Computed values

1. Ga2Al5PAs6 in Cm: PBE direction-averaged hole mass mh (harmonic mean) 0.204 m_0
2. SnSSe in Pm, sheet, 2 layers: PBE+D3(BJ) direction-averaged hole mass mh (harmonic mean) 0.342 m_0
3. Na3YIn2S6 in C2/m: PBE (remark: doubtful) direction-averaged hole mass mh (harmonic mean) 1.502 m_0
4. La2ScAlO6 in R-3: r2SCAN (remark: doubtful) direction-averaged hole mass mh (harmonic mean) 1.051 m_0
5. YSc3Al2N6 in C2: PBE direction-averaged hole mass mh (harmonic mean) 0.398 m_0, maximum zone-centre phonon frequency ω_max of the modelled cell 659.9 1/cm
6. ZnPbCl6, 2D slab: PBEsol direction-averaged hole mass mh (harmonic mean) 3.819 m_0
7. Sn2S3Se in Cm, sheet, 4 layers: r²SCAN+D3(BJ)-ATM (remark: doubtful) direction-averaged hole mass mh (harmonic mean) 0.481 m_0
8. ordered Mo0.75W0.25O3 in P1: PBEsol direction-averaged hole mass mh (harmonic mean) 2.696 m_0, energy of mixing ΔE_mix (reference states: WO3 and MoO3, both in space group P21/c) 2.578 meV/atom
9. PbGeTi2O6 in I4mm: PBE direction-averaged hole mass mh (harmonic mean) 0.849 m_0, maximum zone-centre phonon frequency ω_max of the modelled cell 834.6 1/cm
10. AlIn5P6 in P31m: PBE+D3 direction-averaged hole mass mh (harmonic mean) 0.198 m_0
11. TiBrCl in P4/nmm: vdW-DF-C09 direction-averaged hole mass mh (harmonic mean) 1.726 m_0, largest atomic spin magnetic moment 1.863 μ_B
12. Al4As3P in Cm: PBEsol direction-averaged hole mass mh (harmonic mean) 0.314 m_0, energy of mixing ΔE_mix (reference states: AlAs and AlP, both in space group P63mc) 5.423 meV/atom